DFT results

(2×1) phase of H-covered Si(001), band of the twist of SiH2 bonded to two Si (2 modes per cell) at the reacting site before the step H* + H* → H2(g) (with both atoms from the first of two neighbouring top atoms that aren't dimerised (SiH-H and SiH-H); each site atom also has an outer H), cell area 2.4 nm² by PBEsol (remark: not checked against measurements; rough, from few k-points) -> infrared intensity (per cell, summed over both in-plane directions) 15 km/mol
(0001) face of beta-Si3N4 carrying 6.0 NH2 sites and 6.0 NH sites per nm², band of the rock of CH3 bonded to N (the 3rd highest in wavenumber of 4 such; one mode per cell) at the reacting site after the step N-H* + SiMe2(NMe2)2 → N-SiMe2(NMe2)* + HNMe2, cell area 1.5 nm² by r2SCAN+rVV10 (remark: not checked against measurements; the product may have lower forms) -> infrared intensity (per cell, field normal to the surface) 0.1 km/mol
SiO2 (amorphous, surface OH: 4.1 nm⁻²), band of the rock of CH3 bonded to C (mixed with the C-C stretch of CH2 bonded to C and Si; the lower in wavenumber of 2 such; one mode per cell) at the reacting site after the step O-H* + Si(nPr)Cl3 → O-Si(nPr)Cl2* + HCl, cell area 1.5 nm² by PBEsol (remark: not checked against measurements; one small patch, and a learned potential made the glass; the product may have lower forms) -> infrared intensity (per cell, field normal to the surface) 0.4 km/mol